First-principles data

Task: estimate the transition-state theory on RPBE with PBEsol's prefactor result for a single Cr adatom at an A step (with a square microfacet) of Ru(0001) (remark: the same calculation in r2SCAN+rVV10 missed its lab check on barriers; functionals disagree on its spin).
Answer: Γ_hop per path on the terrace at 25 °C 3.3e+09 s⁻¹, Γ_hop per path on the terrace at 100 °C 1.7e+10 s⁻¹, Γ_hop per path on the terrace at 250 °C 1e+11 s⁻¹ and Γ_hop per path on the terrace at 400 °C 2.9e+11 s⁻¹